Calculations on CoNiSn4 (R-3m, #166) with LDA yield a formation energy of -0.2 eV per atom.